* orthorhombic Ca$_4$Ba$_2$LiNaN$_2$ (space group Amm2, #38): DFT (PBEsol) density of states within about 0.4 eV of the Fermi level 0.681 states/eV per atom, energy of mixing from NaLiBa6N2 and NaLiCa6N2 in the P-6m2 structure 11.85 meV/atom
* rhombohedral Bi$_3$Sn$_3$Th$_2$ (space group R$\bar{3}$m, #166): r2SCAN+SOC density of states within about 0.4 eV of the Fermi level 0.584 states/eV per atom
* SiSn (space group Cm), P substituting for Si (site 3 of 5), 1 in 15: DFT (PBEsol) (remark: doubtful) density of states within about 0.4 eV of the Fermi level 0.205 states/eV per atom
* CoPd2Ni (space group Pmm2), Fe substituting for Co, 12.5% Fe: DFT (PBEsol) density of states within about 0.4 eV of the Fermi level 1.161 states/eV per atom, spin polarisation near the Fermi level -60.74 %, net spin moment of the cell 26.85 μB, largest spin moment on one atom 3.006 μB
* trigonal WTaS$_3$Se (space group P3m1, #156), Sb replacing S (site 3 of 6), 5.56% Sb doping: rev-vdW-DF2 density of states within about 0.4 eV of the Fermi level 0.362 states/eV per atom
* triclinic Zr$_4$Hf$_4$C$_3$N$_5$ (space group P1, #1): DFT (PBE) density of states within about 0.4 eV of the Fermi level 0.259 states/eV per atom
* trigonal SnGe (space group P3m1, #156), neutral missing Sn atom (site 2 of 4), 32-atom supercell: rev-vdW-DF2 density of states within about 0.4 eV of the Fermi level 0.323 states/eV per atom
* hexagonal NbSTe (space group P$\bar{6}$m2, #187), N replacing S, 1 of 8 replaced: vdW-DF2 (remark: doubtful) density of states within about 0.4 eV of the Fermi level 0.828 states/eV per atom